orthorhombic YZnInSe₃ [Cmcm] was studied in r2SCAN+rVV10, where its shear modulus equals 12.2 GPa, its E-modulus equals 32.5 GPa, its Poisson coefficient equals 0.33, its density ρ equals 5.36 g/cm3, its modulus of hydrostatic compression equals 30.1 GPa and its universal elastic anisotropy index equals 18.
monoclinic Nb₂FeRuAs₂ [Pm] was studied in DFT-r2SCAN, where its bulk modulus B equals 199 GPa.
Within DFT-r2SCAN, La4RuIr2 [C2/m] is found to have a mean Bader basin volume V_Bader of La of 23.3 Å^3, a mean Bader basin volume V_Bader of Ru of 26.5 Å^3 and a mean Bader basin volume V_Bader of Ir of 29.4 Å^3.
InZr4N3 [P63/mmc] was studied in DFT-HSE06, where its computed bandgap equals 0.00 eV.